DFT results

crystal  space group  functional  result
Ba4LaTi5O15  C2/m  r²SCAN+U  μ_0M 0.037 T; spin polarization at E_F 81 %
Sc2Mg2Ag2AuZn  P-4m2  r²SCAN  modulus of rigidity (G) 36.2 GPa; Young's modulus E 95.1 GPa; Poisson's ratio ν 0.31; crystal density 6.96 g/cm^3; bulk modulus B 84.6 GPa; A^U 1.5
ZrNi8Au3  R3m  r²SCAN  net spin moment 0.25 μB/atom
NbNi6Cu5  P2/m, No. 10  r²SCAN  density of states at the Fermi energy 0.47 per eV per atom
La5NS4  R-3m  r²SCAN  n(La 5d) per atom summed over filled states 1.8; centroid of the occupied La 5d PDOS (E_F = 0) -3.00 eV; n(La 4f) per atom summed over filled states 0.2; centroid of the occupied La 4f PDOS (E_F = 0) -2.51 eV; n(N 2p) per atom summed over filled states 4.0; centroid of the occupied N 2p PDOS (E_F = 0) -2.65 eV
Nb2VMo8  P1, No. 1  r²SCAN  Bader partial charge averaged over Nb sites 0.50 e; Bader partial charge averaged over V sites 0.61 e; Bader partial charge averaged over Mo sites -0.20 e
Zr2Zn3  Fdd2, No. 43  r²SCAN  V/N 17.7 A^3/atom
AuPb3  I-42m  r²SCAN  bulk modulus 54 GPa